Calculated properties

Task: estimate the HSE06 with independent particles, at 248 nm result for tetragonal zirconium orthosilicate in #141.
Answer: Δn at 248 nm (HSE06 bands, for hν < direct E_g) 0.065 and sub-direct-gap refractive index at 248 nm calculated with the HSE06 hybrid functional 2.04